With r²SCAN+rVV10, we obtain for Al2SbTe4 (P4/nnc) a mean phonon frequency (Al) of 275 cm-1, a mean phonon frequency (Sb) of 90 cm-1 and a mean phonon frequency (Te) of 99 cm-1.
Calculations on tetragonal potassium rhodium arsenide KRh2As2 (I4/mmm, #139) with DFT-r2SCAN yield a mean phonon frequency (K) of 109 cm-1, a mean phonon frequency (Rh) of 174 cm-1 and a mean phonon frequency (As) of 182 cm-1.
With r²SCAN+rVV10, we obtain for Cd2SeS (P3m1) a mean phonon frequency (Cd) of 99 cm-1, a mean phonon frequency (Se) of 152 cm-1 and a mean phonon frequency (S) of 242 cm-1.
Calculations on double perovskite Sr2MnMoO6 (P2_1/c, #14) with r²SCAN+U yield a mean phonon frequency (Sr) of 126 cm-1, a mean phonon frequency (Mn) of 199 cm-1, a mean phonon frequency (Mo) of 262 cm-1 and a mean phonon frequency (O) of 388 cm-1.
With r²SCAN+U, we obtain for K2MnCl6 (Fm-3m) a mean phonon frequency (K) of 79 cm-1, a mean phonon frequency (Mn) of 256 cm-1 and a mean phonon frequency (Cl) of 161 cm-1.
With r²SCAN+rVV10, we obtain for Cs3OBr (P63/mmc) a mean phonon frequency (Cs) of 63 cm-1, a mean phonon frequency (O) of 238 cm-1 and a mean phonon frequency (Br) of 53 cm-1.
With DFT-r2SCAN, we obtain for orthorhombic BaMnO2Se (Cmcm, #63) a mean phonon frequency (Ba) of 93 cm-1, a mean phonon frequency (Mn) of 298 cm-1, a mean phonon frequency (O) of 415 cm-1 and a mean phonon frequency (Se) of 127 cm-1.
Calculations on tetragonal SnO with r²SCAN+rVV10 yield a mean phonon frequency (Sn) of 134 cm-1 and a mean phonon frequency (O) of 367 cm-1.